Simulation summary

Within r²SCAN+rVV10, an In_Ag center (8-fold site) in tetragonal CuAg₄Mg₅ in No. 123 (site fraction 1/16) is found to have a density of states within about 0.4 eV of the Fermi energy of 0.267 states/eV per atom.
A Pd_Ru center (next to 3 Al, 1 Co, 7 Cu and 3 Ru) in rhombohedral AlCu₄CoRu₂ in No. 160 (site fraction 1/8) was studied in r²SCAN+rVV10, where its density of states within about 0.4 eV of the Fermi energy equals 0.497 states/eV per atom, its spin polarization P close to the Fermi level equals -10.69 %, its total spin magnetic moment of the cell equals 12.95 μ_B and its maximum atom-resolved spin moment equals 2.105 μ_B.
W substituting for Nb in A15 Nb3Pt in Pm-3n (1 in 24) was studied in HSE06, where its density of states within about 0.4 eV of the Fermi energy equals 0.860 states/eV per atom.
A Sn_Si center (site 1 of 2) in orthorhombic NiHf₂Si₃ in No. 69 (site fraction 1/18) was studied in HSE06, where its density of states within about 0.4 eV of the Fermi energy equals 0.200 states/eV per atom.
Within PBEsol, an Y_Pd center (site 1 of 3) in tetragonal PdSe in No. 84 (site fraction 1/16) is found to have a density of states within about 0.4 eV of the Fermi energy of 0.223 states/eV per atom.
A Pb_In center (site 7 of 7) in monoclinic In₇AsSb₆ in No. 8 (site fraction 1/21) was studied in HISS, where its density of states within about 0.4 eV of the Fermi energy equals 0.077 states/eV per atom.
A neutral Te-on-Ti antisite in MoTiTe4 in P-6m2 (24-atom cell) was studied in LDA, where its density of states within about 0.4 eV of the Fermi energy equals 0.359 states/eV per atom.
Within r2SCAN, a Va_Al× center (5-fold site) in tetragonal Al₃GaLa in No. 107 (45-site supercell) is found to have a density of states within about 0.4 eV of the Fermi energy of 0.427 states/eV per atom.
Within r²SCAN+rVV10, a Va_Ti× center in tetragonal CuRh₉Ti₂ in No. 123 (48-site supercell) is found to have a density of states within about 0.4 eV of the Fermi energy of 0.952 states/eV per atom.
Within LDA, a neutral N-on-P antisite in Ga4N2PAs in Cm (32-atom cell) is found to have a density of states within about 0.4 eV of the Fermi energy of 0.094 states/eV per atom.
Within rVV10, Ta substituting for Nb (site 2 of 3) in Nb3WSeTe7 in Cm (1 in 9) is found to have a density of states within about 0.4 eV of the Fermi energy of 0.651 states/eV per atom.
hexagonal Ti₃Se₄ in No. 176 was studied in AM05, where its density of states within about 0.4 eV of the Fermi energy equals 0.619 states/eV per atom.
Within optB88-vdW, tetragonal AgPd₃Ba₂Sb₄ in No. 115 is found to have a density of states within about 0.4 eV of the Fermi energy of 0.447 states/eV per atom.
Within MS0, cubic In₅Sr in No. 216 is found to have a density of states within about 0.4 eV of the Fermi energy of 0.523 states/eV per atom.
trigonal Ni₃Co₈Fe in No. 162 was studied in LDA, where its density of states within about 0.4 eV of the Fermi energy equals 1.270 states/eV per atom, its spin polarization P close to the Fermi level equals -48.23 % and its maximum atom-resolved spin moment equals 2.338 μ_B.
A Zn_Fe center in tetragonal Ni₅PdPtFe in No. 123 (site fraction 1/4) was studied in r2SCAN, where its density of states within about 0.4 eV of the Fermi energy equals 0.920 states/eV per atom, its spin polarization P close to the Fermi level equals -59.74 %, its total spin magnetic moment of the cell equals 25.37 μ_B and its maximum atom-resolved spin moment equals 3.197 μ_B.
Within PBEsol, W6Nb3Mo3Pt4 in Fmm2 is found to have a density of states within about 0.4 eV of the Fermi energy of 0.919 states/eV per atom.
cubic Ga₂In in No. 227 was studied in HSE06 (remark: doubtful), where its density of states within about 0.4 eV of the Fermi energy equals 0.440 states/eV per atom.
Within PBEsol, tetragonal Co₂MgB₂ in No. 139 is found to have a density of states within about 0.4 eV of the Fermi energy of 0.356 states/eV per atom.
A Cr_Ge center in hexagonal Hf₅Ge₃ in No. 193 (site fraction 1/12) was studied in PBEsol, where its density of states within about 0.4 eV of the Fermi energy equals 0.586 states/eV per atom.
hexagonal PuCl₃ in No. 176 was studied in HSE06 (remark: doubtful), where its density of states within about 0.4 eV of the Fermi energy equals 0.573 states/eV per atom and its spin polarization P close to the Fermi level equals 100 %.
A Zr_Hf center in orthorhombic Al₃Ti₂Hf₂ in No. 65 (site fraction 1/8) was studied in r²SCAN+D3(BJ)-ATM, where its density of states within about 0.4 eV of the Fermi energy equals 0.549 states/eV per atom.
A Va_Ru× center in tetragonal PdRuZr₄ in No. 123 (24-site supercell) was studied in HSE06, where its density of states within about 0.4 eV of the Fermi energy equals 0.613 states/eV per atom.
Within optB88-vdW, a Nᵢ× center in tetragonal ordered Ta₀.₁₂₅Nb₀.₈₇₅ in No. 139 (32-site supercell) is found to have a density of states within about 0.4 eV of the Fermi energy of 1.245 states/eV per atom.